hexagonal H₃LaO₃, neutral interstitial Li, 28-atom cell by r2SCAN+D4 → net spin magnetisation per cell 1 μB, maximum spin magnetic moment on a single atom 0.027 μB
1T-S₂Ti, vanadium on the Ti site, 1 in 9 by r2SCAN+D3(BJ)-ATM → net spin magnetisation per cell 1.002 μB, maximum spin magnetic moment on a single atom 0.983 μB
wurtzite BeO, Sb on the Be site, 1 in 24 by r²SCAN → net spin magnetisation per cell 0.998 μB, maximum spin magnetic moment on a single atom 0.314 μB
In2Al3As4Sb (I-4m2), neutral Al-on-As antisite (site 1 of 2), 30-atom cell by GGA-PBEsol (remark: doubtful) → net spin magnetisation per cell 0.280 μB, maximum spin magnetic moment on a single atom 0.034 μB